Simulation summary

1. Ca3Au4Sn (R-3m), neutral Ca vacancy (8-fold site), 32-atom cell, from the pure elements: r2SCAN+SOC (remark: doubtful: it includes the strain energy of another functional's geometry) formation energy 2.49 eV
2. NiAs-type BaO (P6_3/mmc, No. 194), substitutional Br impurity at the O site (Br_O), 4.17% Br: r2SCAN length of lattice vector a 3.821 Å, unit-cell parameter c 6.707 Å, average of the 6 shortest interatomic distances from the doping site 3.086 Å, change in average atomic volume 3.226 %
3. Zr3As2 (Pnma), (100) surface, 10.5 Å film: r2SCAN average nearest-neighbour interatomic distance 2.703 Å, extent of the slab's atomic coordinates along the surface normal 9.385 Å, shortest interatomic contact 2.655 Å
4. LaPd7 (Fm-3m, No. 225), neutral native La interstitial (La_i), 32-atom cell: r2SCAN+SOC density of electronic states g(E) within roughly 0.4 eV on either side of the Fermi level 0.588 states/eV per atom
5. TiCu8 (I4/mmm), (100) surface, 7.7 Å film: r2SCAN E_vac − E_F 4.63 eV
6. MnPdTe2 (R3m, No. 160), 2D form, 3 layers: r2SCAN+rVV10 density of electronic states g(E) within roughly 0.2 eV on either side of the Fermi level 0.441 states/eV per atom, spin polarisation near the Fermi level 27.52 %, highest spin moment of any atom 4.118 Bohr magnetons
7. MnAu3Cu4 (Pmma, No. 51): r2SCAN density of electronic states g(E) within roughly 0.4 eV on either side of the Fermi level 0.324 states/eV per atom, spin polarisation near the Fermi level -13.12 %, highest spin moment of any atom 4.206 Bohr magnetons
8. CdHg4S5 (Cm, No. 8), (010)-oriented surface, 8.3 Å film: HSEsol theoretical VBM–CBM gap 1.65 eV
9. BaCuCrS3 (P21/m): HSE06 (remark: doubtful) m_e* 0.52 m0
10. CdZn3Se2Te2 (Cm), (010) surface, 4.2 Å film: r2SCAN ionization potential 6.02 eV
11. Lu2ZrO5, (001) thin film, about 11 Å thick (on the ordered crystal's own axes), with Sc for the outermost Lu: HSE12s+SOC theoretical minimum direct band gap 5.277 eV
12. La2Cu3MnGe4 (P-4m2, No. 115), neutral vacancy on the La sublattice (V_La), 30-atom cell: r2SCAN+rVV10 density of electronic states g(E) within roughly 0.4 eV on either side of the Fermi level 0.364 states/eV per atom, spin polarisation near the Fermi level 14.71 %, total magnetization of the cell 11.33 Bohr magnetons, highest spin moment of any atom 3.875 Bohr magnetons
13. La3YGa4 (P4/mmm), neutral Y vacancy, 32-atom cell: vdW-DF2 density of electronic states g(E) within roughly 0.4 eV on either side of the Fermi level 0.789 states/eV per atom
14. Al8N2P4SbAs (Amm2): PBEsol formation energy -0.54 eV/atom
15. Sc17GaB36 (R-3m): r2SCAN length of lattice vector a 9.395 Å, unit-cell parameter c 21.17 Å
16. Ba2CdB2O6, (100) thin film, about 8 Å thick, with Ca for the outermost Ba: HSE12s theoretical minimum direct band gap 4.325 eV
17. CsAu2F7 (C2/c, No. 15): HSE06 theoretical minimum direct band gap 4.234 eV
18. TaMo3Se7Te (Cm, No. 8), neutral vacancy on the Mo sublattice (V_Mo) (next to 5 Se and 1 Te), 24-atom cell, from the pure elements: r2SCAN (remark: doubtful: it includes the strain energy of another functional's geometry) formation energy 4.41 eV
19. FeNi5Ga2 (I4/mmm, No. 139): r2SCAN V/N 11.4 Å3/atom
20. TiAuZnGa (Pmmm, No. 47), substitutional Cu impurity at the Zn site (Cu_Zn), 1 in 8: r2SCAN density of electronic states g(E) within roughly 0.4 eV on either side of the Fermi level 0.579 states/eV per atom
21. Ag2CdGeSe2Te2 (Fmm2, No. 42): MACE-MPA-0+D3(BJ) (machine-learned potential) min. optical phonon freq. at Γ (imag. as negative) 20.56 cm^-1
22. HfO2 (Pmn2_1, No. 31), (100)-oriented surface, 8.5 Å film: PBEsol conduction band minimum below the vacuum level 2.26 eV; vs measured: HfO2 (phase not stated): electron affinity = 2.7 eV
23. Hf2Sn3Se10 (C2/m, No. 12), 2D form, 1 layer: rVV10 density of electronic states g(E) within roughly 0.2 eV on either side of the Fermi level 0.245 states/eV per atom
24. In3Ga2As3Sb2 (I-4m2, No. 119), neutral vacancy on the In sublattice (V_In) (next to 4 As), 30-atom cell: r2SCAN mean radial displacement of the defect's first coordination shell (positive outward) -0.259 Å, maximum displacement of a host atom from its unrelaxed position 0.261 Å